DFT results

Crystal  Symmetry  Case  Theory  Remark  Result
HfPd₂Hg₂  P4/nmm  -  r²SCAN+rVV10  -  net moment 0.0 μB per atom
CuTaO₃  R3̄c  -  r2SCAN  -  bulk modulus 236 GPa
Ni₃Pt₇B  P3m1  -  r2SCAN  -  shear modulus 74 GPa; Young's modulus 201 GPa
Ce(CO₃)(OH)₂  P2₁  -  HSE06  -  calculated least direct gap 2.53 eV
NaTa12Nb4W5Se2  P4/mmm  -  r2SCAN  -  energy of formation -0.2 eV per atom
Ta₁₇Zn₅  P2/m  (001) surface plane  PBEsol  -  surface energy 1.4 J/m²
TlAu₈In₇Se₁₆  P4̄  -  HSEsol  -  volume 28 Å³ per atom
Ti3BO  Pnma  -  r2SCAN  -  net moment 0.0 μB per atom
MgInPTe  Pmn2₁  -  HSE06  -  calculated least direct gap 1.89 eV; calculated band gap with spin-orbit coupling 1.73 eV
Bi2Nb5O4  I4/mmm  -  r²SCAN+rVV10  -  energy of formation -1.5 eV per atom
Y₅Pd₁₃  Pm  -  r2SCAN  -  density 9.11 g/cm³; cohesive energy 4.91 eV/atom; states at Fermi level 0.284 per eV per atom
HfZrGeO₆  P321  -  r2SCAN  -  density 7.11 g/cm³; energy above competing phases 55 meV/atom; cohesive energy 6.74 eV/atom
La₂Pd₃Hg₅  Ibam  (231) surface plane  r2SCAN  -  work function 3.7 eV
TlSrBiTeO₆  F4̄3m  -  r²SCAN+rVV10  -  volume 15 Å³ per atom
CaGd₅Y₂N₈  I4/mmm  -  r2SCAN  -  largest atomic moment 6.90 μB; magnetisation 1.64 T; size of the spin polarisation at Fermi level 100 %; lead of parallel spins over the best other order 23 meV per magnetic atom
BaPb₃Co₅Mn₃F₂₄  P1  (100) surface plane  r2SCAN  may be polar  surface energy 0.5 J/m²
Rb2CaInOF5  I4mm  -  r2SCAN  -  density 4.32 g/cm³; energy above competing phases 94 meV/atom; cohesive energy 4.39 eV/atom
Ac₅AgS₄  P4/mmm  (112) surface plane  r²SCAN+rVV10  -  work function 2.4 eV
KSr4P2I3  R-3m  -  r2SCAN  -  shear modulus 17 GPa; Young's modulus 43 GPa
AuSc₃₁Se₃₂S₁₆  C2/m  -  r²SCANh  -  volume 23 Å³ per atom
Ca₂LaYGa₂O₈  Pmc2₁  (100) surface plane  r2SCAN  -  surface energy 1.1 J/m²
farringtonite (Mg₃(PO₄)₂)  -  -  HSE06  -  calculated least direct gap 7.16 eV
WIrPt₂  I4̄m2  (111) surface plane  r2SCAN  -  surface energy 2.5 J/m²
RaGe₄O₉  Pna2₁  -  r2SCAN  -  hole self-trapping energy 1.01 eV; depth of the self-trapped hole's level 2.62 eV